strontium zinc oxide (SrZn₂O₃) (No. 71) / HSE / theoretical direct gap Eg,dir 3.671 eV
ZrMoSe₃Te (No. 156), +4.5% [11̄00]/[0001] shear strain / LDA (VWN) / density of states N(E) averaged over approximately EF ± 0.2 eV 0.347 states/eV per atom